Calculations on tetragonal Li-Cd-Sn-Pd compound Li4Cd2SnPd in #123 with DFT (PBEsol) yield a volume of 16 Å³ per atom.

Calculations on orthorhombic platinum palladium nickel silicide (PtPd3Ni2Si3) in #38 with DFT (PBE) yield a volume of 14 Å³ per atom.

With MACE-MPA-0 (machine-learned potential), we obtain for tetragonal lanthanum manganese germanide (LaMn2Ge2) in #139 a volume of 19 Å³ per atom.

Calculations on tetragonal hafnium germanide (Hf3Ge2) in #127 with MACE-MPA-0 (machine-learned potential) yield a volume of 19 Å³ per atom.